Calculated properties

Compound  System  Method  Remark  Distance from Zn to Ge (the 4 nearest Ge) [Å]  Distance from Zn to Ge (the 5th to 10th nearest Ge) [Å]
Ge  Zn interstitial (Zn(i)), neutral  DFT-PBEsol  from a small supercell, whose images affect the defect strongly  2.58  2.88